Calculated properties

DFT-PBE run on cubic Al4RhCo3 [No. 229], biaxially strained by -0.75% in the (110) plane finished: density = 6.692 g/cm³, mean distance to the nearest neighbour = 2.490 Å, shortest distance from Al to its first shell of neighbours = 2.490 Å, longest distance from Al to its first shell of neighbours = 2.510 Å, strain normal to the (110) plane = 0.447 %
DFT (r2SCAN) run on GeSb2Se2Te2, two-dimensional (2D) nanosheet finished: calculated smallest direct gap = 0.731 eV
DFT-PBEsol run on rhombohedral Fe3Li3TeO8 [No. 166], +1.6% [0001] uniaxial strain finished: largest spin moment on one atom = 3.742 μB, energy relative to the unstrained cell = 0.775 meV/atom, uniaxial stress, positive in tension = 1.967 GPa
hybrid DFT (HSE06) run on HfSeTe, sheet, +1.5% biaxial strain in its plane finished: calculated band gap = 0.42 eV
DFT-PBE run on cubic PtAsCu6 [No. 225] finished: volume = 13.1 Å³/atom
PBE+SOC run on A-type Y2O3 [P-3m1], at 10 GPa finished: calculated band gap = 4.30 eV [experimental value: Y2O3 (Ia-3) at ambient pressure: band gap = 5.5 eV]
DFT (LDA) run on CO2 [P42/mnm] (remark: doubtful) finished: mean electronic relative permittivity = 8.433, long-wavelength refractive index (mean over directions) = 2.904 [experimental value: CO2 (solid, Pa-3): refractive index = 1.41 (at 589 nm)]
MACE-MPA-0 (machine-learned potential) run on tetragonal Bi4MoFeCa2 [No. 115], at 6 GPa finished: volume = 24.1 Å³/atom
DFT-PBE run on In2AlP3 [I-4m2] finished: elastic constant C33 = 97.26 GPa, elastic constant C44 = 46.39 GPa, Poisson's ratio (Hill average) = 0.273, Vickers hardness (empirical estimate) = 5.399 GPa, longitudinal speed of sound in a polycrystal = 5.375 km/s, transverse speed of sound in a polycrystal = 3.002 km/s
DFT-PBEsol run on cubic Cs3Sb [Fm-3m], +2.4% uniaxial strain along [110] finished: density = 4.631 g/cm³, mean distance to the nearest neighbour = 3.911 Å, shortest distance from Sb to its first shell of neighbours = 3.910 Å, longest distance from Sb to its first shell of neighbours = 3.949 Å, mean transverse strain = -0.712 % [experimental value: unstrained Cs3Sb (cubic, Fm-3m): density = 4.4 g/cm³]
DFT-PBEsol run on orthorhombic VRuO4 [No. 65], +1% (001) biaxial strain, out-of-plane dimension fixed finished: density of states within about 0.2 eV of the Fermi level = 0.575 states/eV per atom, energy relative to the unstrained cell = 3.684 meV/atom, mean in-plane stress, positive in tension = 6.196 GPa
DFT-PBEsol run on orthorhombic Ni2CoMn [No. 47] finished: density of states within about 0.4 eV of the Fermi level = 1.273 states/eV per atom, largest spin moment on one atom = 2.733 μB